monoclinic ScTaIr2 (No. 6) / r²SCAN / Sc 3d PDOS at EF (states/eV/Sc atom) 0.22 / Ta 5d PDOS at EF (states/eV/Ta atom) 0.76 / Ir 5d PDOS at EF (states/eV/Ir atom) 0.31
monoclinic Zn2Ni3O8 (No. 12) / r2SCAN+U / effective electron mass at 28° to the ab-plane normal 1.2 m_e / effective electron mass in the b direction 1.9 m_e / electron m* at 28° relative to the a axis 2.2 m_e
Pd3PtGa4 (R3) / r²SCAN / K0 157 GPa
FeIn2Cl8 (C2/m) / r2SCAN+U+rVV10 shifted to the HSE06 gap / index of refraction for b-polarized light (589 nm) 1.76 / refractive index at 589 nm in a direction 35° from the a axis 1.81 / refractive index at 589 nm at 37° to the c axis 1.86
orthorhombic Ba2TaMoN5 (No. 36) / r2SCAN shifted to the HSE06 gap / refractive index for 589 nm light polarised parallel to the a-axis 2.93 / index of refraction for b-polarized light (589 nm) 2.78 / refractive index at 589 nm for light polarized along c 2.53
Sc3Ir2Sn (P4/mmm) / r²SCAN / elastic constant C11 246 GPa / elastic constant C12 55.7 GPa / elastic constant C13 69.7 GPa / elastic constant C33 171 GPa / elastic constant C44 41.1 GPa / elastic constant C66 46.5 GPa
monoclinic Mn2Pd6Pt (No. 12) / r²SCAN / elastic constant C44 88.2 GPa / elastic constant C55 85.9 GPa / elastic constant C66 93.9 GPa / elastic constant C15 1.8 GPa / elastic constant C25 1.2 GPa / elastic constant C35 1.4 GPa
Ti3SCl7 (P3) / r2SCAN+U+rVV10 / theoretical bandgap 1.5 eV
cubic ScTiZn2 (No. 225) / r²SCAN / Drude plasma frequency 3.17 eV / r.m.s. Fermi speed 3.86 ×10⁵ m/s / ρ0λ product 20.1 ×10⁻¹⁶ Ω m²
orthorhombic Ti3Rh5 (No. 55) / r²SCAN / DOS(EF) 0.49 per eV per atom
AmSe2I2 (P-1) / r2SCAN+rVV10 / Am 6d PDOS per atom integrated over occupied states 2.1 / Am 5f PDOS per atom integrated over occupied states 6.4 / occupied Am 5f band center relative to the Fermi level -0.87 eV / Se 4p PDOS per atom integrated over occupied states 4.1 / occupied Se 4p band center relative to the Fermi level -2.68 eV / I 5p PDOS per atom integrated over occupied states 5.1
Ba2NpO2N2 (I4/mmm) / r²SCAN / net magnetic moment μ 0.0 μB/atom
CoCrO4 (Pnma) / r2SCAN+U / elastic constant C44 9.1 GPa / elastic constant C55 30.5 GPa / elastic constant C66 19.9 GPa
monoclinic FeHC5O4 (No. 12) / r²SCAN / iron electric field gradient (Vzz) 14.3 ×10²¹ V/m² / Fe quadrupolar asymmetry parameter ηQ 0.46 / hydrogen electric field gradient (Vzz) 2.85 ×10²¹ V/m² / H quadrupolar asymmetry parameter ηQ 0.04 / magnitude of the H quadrupole coupling constant 0.197 MHz / highest nuclear quadrupole resonance frequency of hydrogen 0.150 MHz
rhombohedral Nb2Fe3Zn (No. 166) / r²SCAN / Nb 4d PDOS per atom integrated over occupied states 4.5 / occupied Nb 4d band center relative to the Fermi level -2.16 eV / Fe 3d PDOS per atom integrated over occupied states 6.8 / occupied Fe 3d band center relative to the Fermi level -2.60 eV / Zn 3d PDOS per atom integrated over occupied states 9.9 / occupied Zn 3d band center relative to the Fermi level -7.43 eV
monoclinic KNpI6 (No. 12) / r2SCAN+rVV10 / hole density-of-states effective mass 2.6 m_e / valence band effective density of states Nv at 300 K 1.1e+20 cm⁻³ / energy separation to the next valence band of the same spin 0.07 eV